Computed values

Ag8BeAl7O16 (space group R-3m); DFT (r2SCAN); bulk elastic modulus 174 GPa
zirconia (space group Pbca); DFT (r2SCAN); bulk elastic modulus 181 GPa; vs expt.: bulk modulus = 290 GPa (OI)
Cu3S2 (space group P-421m); DFT (r2SCAN); bulk elastic modulus 101 GPa
MnRuAl2 (space group Fm-3m); DFT (r2SCAN); bulk elastic modulus 153 GPa
Ti25Mo5N29 (space group P4); DFT (r2SCAN); bulk elastic modulus 300 GPa
Sc3AlO6 (space group R-3); r2SCAN+rVV10; bulk elastic modulus 197 GPa
Mg5Ta4O15 (space group P3); DFT (r2SCAN); bulk elastic modulus 184 GPa
SiSe2 (space group Pna21); DFT (r2SCAN); bulk elastic modulus 24 GPa
Pa2GeO6 (space group Cc); r2SCAN+rVV10; bulk elastic modulus 89 GPa
Nb2PtC (space group P63/mmc); DFT (r2SCAN); bulk elastic modulus 244 GPa
monoclinic copper niobate (space group P21/c); DFT (r2SCAN); bulk elastic modulus 120 GPa
W2Pt5Cu2 (space group I4/mmm); DFT (r2SCAN); bulk elastic modulus 255 GPa
Cr2O2(TeO3) (space group P-1); DFT (r2SCAN); bulk elastic modulus 71 GPa
Ga4SnSb2Te (space group I-42m); r2SCAN+rVV10; bulk elastic modulus 51 GPa
alpha-VO(SO4) (space group P4/n); r2SCAN+rVV10; bulk elastic modulus 69 GPa
NaLiSc2Hf4S12 (space group Cm); DFT (r2SCAN); bulk elastic modulus 35 GPa
perovskite potassium magnesium fluoride (space group Pm-3m); DFT (r2SCAN); bulk elastic modulus 78 GPa; vs expt.: bulk modulus = 75.1 GPa (adiabatic)
RbCrO2 (space group R-3m); DFT (r2SCAN); bulk elastic modulus 126 GPa
KBaPdTaO6 (space group P63mc); r2SCAN+rVV10; bulk elastic modulus 156 GPa
CsHfVO5 (space group Pna21); DFT (r2SCAN); bulk elastic modulus 68 GPa
Fe2(SeO3)2(SeO4) (space group P-1); r2SCAN+U; bulk elastic modulus 54 GPa
Os4AlSi3 (space group Im-3m); DFT (r2SCAN); bulk elastic modulus 306 GPa
ordered Ge0.5Si0.5O2 (space group C2); DFT (r2SCAN); bulk elastic modulus 29 GPa
SrY8Si9 (space group Cmcm); DFT (LDA); bulk elastic modulus 87 GPa
SrSc7As4S4 (space group R-3m); DFT (r2SCAN); bulk elastic modulus 88 GPa
Te3SO12 (space group P21); r2SCAN+D4; bulk elastic modulus 58 GPa
NaPbNi2Te2 (space group P63/mmc); DFT (r2SCAN); bulk elastic modulus 51 GPa
AgNb2O6 (space group P21/c); DFT (r2SCAN); bulk elastic modulus 111 GPa
LiAgSiS3 (space group P21/c); r2SCAN+rVV10; bulk elastic modulus 42 GPa
CsCoGa4Sb2 (space group P4/mmm); DFT (r2SCAN); bulk elastic modulus 42 GPa
Ni2Cd3Ge (space group Fd-3m); r2SCAN+rVV10; bulk elastic modulus 122 GPa
SbSiTe3 (space group R-3); r2SCAN+rVV10; bulk elastic modulus 25 GPa